Computed values

With r2SCAN, we obtain for the (0001) surface of SrAl2H2 [P-3m1] (ending in half a plane of Sr over H) a tensile surface stress averaged over directions of -0.5 N/m. With r2SCAN, we obtain for the (100) surface of Y12Ni6Pb [Im-3] (ending in Ni over 4 Y and Y4Ni4Pb) a tensile surface stress averaged over directions of 0.5 N/m. Calculations on the Si7C (100) surface [P-43m] (terminated by a half-occupied layer of Si, with 2 Si and SiC beneath) with r2SCAN yield a tensile surface stress averaged over directions of 2.4 N/m. Calculations on the GdCoSi (001) surface [P4/nmm] (Gd-terminated, with Si beneath) with r2SCAN yield a tensile surface stress averaged over directions of 0.7 N/m. With r2SCAN, we obtain for the (10-10) surface of Mg3In [P63/mmc] (ending in 2 Mg over MgIn) a tensile surface stress averaged over directions of 1.2 N/m. With r2SCAN+rVV10, we obtain for the Sr5In2Bi6 (100) surface [Pbam] (terminated by Bi (out of SrBi), with Sr (out of SrBi2), In, Sr, Bi, SrBi, 2 Bi (out of SrBi2), Sr (out of SrBi) and In beneath) a tensile surface stress averaged over directions of 0.3 N/m. With r2SCAN, we obtain for the (001) surface of SmPtSn [Pnma] (ending in Sm over PtSn) a tensile surface stress averaged over directions of 2.0 N/m. With r2SCAN, we obtain for the Zr5Ge4 (100) surface [P41212] (Ge-terminated, with a half-occupied layer of Zr and Ge beneath) a tensile surface stress averaged over directions of 2.0 N/m. With r2SCAN+rVV10, we obtain for the CuTiSn2S5 (010) surface [Cmc21] (S-terminated, with S and Cu beneath) a tensile surface stress averaged over directions of -0.8 N/m. With r2SCAN, we obtain for the NdPtGa (100) surface [Pnma] (Nd-terminated, with Ga beneath) a tensile surface stress averaged over directions of 1.1 N/m. With r2SCAN+rVV10, we obtain for the (0001) surface of Ge4Sb2Te7 [R-3m] (ending in Te over Sb) a tensile surface stress averaged over directions of 0.2 N/m. With r2SCAN, we obtain for the Co5Ni (10-11) surface [P-62m] (terminated by a half-occupied layer of Co, with Co, Co and Ni beneath) a tensile surface stress averaged over directions of 1.4 N/m.